Calculated properties

Formula & Symmetry & System & Theory & E$_{surf}$ [J m⁻²] \\
\hline
Ag$_3$Al & P$\bar{6}$m2 & (11$\bar{2}$0) surface, slab thickness = 7.2 Å & PET-OMat-S (machine-learned potential) & 0.89 \\
MgAg$_8$Sn$_2$ & C2/m & (110) surface, slab thickness = 11.8 Å & DFT-PBEsol & 1.06 \\
Pd$_5$Ag$_4$ & I4/mmm & (100) surface, slab thickness = 16.8 Å & EAM (force field) & 1.47 \\
CeTiGe & P4/nmm & (100) surface, slab thickness = 10.0 Å & DFT-PBEsol & 1.58 \\